Computed values

Ru(acac)2(CO)2* → Ru(acac)(CO)2* + acac* on Ru(10-15)/B (10.6 B per nm²) (1.69 nm² cell, acac: acetylacetonate) was studied in rev-vdW-DF2 (remark: the barrier may be too high, as the path starts above the reactants' lowest state; the surface itself rearranges; the search may have missed a lower arrangement of the layer; DFT didn't follow the whole path), where its Ru-O distance in the transition state (breaking bond) equals 2.09 Å, its magnitude of the transition state's imaginary frequency (rigid slab) equals 13 cm-1, its net Bader charge on the adsorbate in the transition state equals -0.36 e and its zero-point correction to the forward barrier equals -0.04 eV.